Computed values

* a-MoO3 with 4.1 OH/nm² (Mo native oxide model), HfCl4 adsorbed on a full inhibitor layer of 3-hexyne (bound by hexyne + H* → C6H11*; 2.7 per nm²), 1.46 nm² cell, gas at 10 Pa: transition-state theory on r2SCAN+rVV10 (remark: not checked against measurements; one patch of a glass that a learned potential made; with estimated vibrations) base-10 logarithm of the equilibrium fractional coverage of the intact adsorbate at 250 °C, without reactions -4.2
* W (110), bare, Mo(CO)6 adsorbed on a full inhibitor layer of octylphosphonic acid (bound by OctPO3H2 → PC8H18O3* + ½ H2; 5.4 per nm²), less one molecule per cell,, 1.48 nm² cell, gas at 10 Pa: transition-state theory on rev-vdW-DF2//r2SCAN+rVV10 (remark: not checked against measurements; the reference layer relaxed to a lower form; with estimated vibrations) base-10 logarithm of the equilibrium fractional coverage of the intact adsorbate at 250 °C, without reactions -9.3
* Mo (110), bare, MoO2Cl2 adsorbed on a full inhibitor layer of benzaldehyde (bound by benzaldehyde → C7H5O* + ½ H2; 2.0 per nm²), less one molecule per cell,, 1.54 nm² cell, gas at 10 Pa: transition-state theory on rev-vdW-DF2//r2SCAN+rVV10 (remark: not checked against measurements; with estimated vibrations) base-10 logarithm of the equilibrium fractional coverage of the intact adsorbate at 400 °C, without reactions 0.0
* Cu (111), bare, HfCl4 adsorbed on a full inhibitor layer of methanethiol (bound by MeSH → CH3S* + ½ H2; 6.1 per nm²), 1.48 nm² cell, gas at 10 Pa: transition-state theory on rev-vdW-DF2//r2SCAN+rVV10 (remark: not checked against measurements; the inhibitors move aside, over an unknown barrier; with estimated vibrations) base-10 logarithm of the equilibrium fractional coverage of the intact adsorbate at 250 °C, without reactions -6.4